First-principles data

| Compound | Space group | System | Method | Remark | Result |
|---|---|---|---|---|---|
| Li6O2ClBr | P4/mmm | - | r²SCAN | - | mean atomic volume 11.9 Å³/atom |
| HfWC2 | R-3m | - | LDA | - | mean atomic volume 10.9 Å³/atom |
| TaSTe | - | nanosheet | GGA-PBE | without LO-TO splitting | highest phonon wavenumber at q = 0 (without LO–TO splitting) 319 1/cm |
| CoFe2CrO6 | C2/m | - | r²SCAN | - | magnetic moment 0.10 μ_B/atom |
| Ag6BiSbO8 | P2 | - | MACE-MPA-0 (machine-learned potential) | without LO-TO splitting | highest phonon wavenumber at q = 0 (without LO–TO splitting) 546 1/cm |
| Ge7Si | Amm2 | +6.75% shear strain between [001] and [100] | GFN1-xTB (tight binding) | - | lowest optical-branch frequency at the BZ center (negative for an imaginary mode) 49.33 1/cm |
| NbMoPt2 | Pm | -1% biaxial strain in the (001) plane | LAK | - | DOS near EF (about ±0.2 eV) 0.818 states/eV per atom |
| Hf2ZrS6 | C2/m | -1.5% biaxial strain in the (001) plane | PBE+D3(BJ) | - | strain energy per atom 3.164 meV atom⁻¹; average in-plane stress (tensile positive) -1.609 GPa |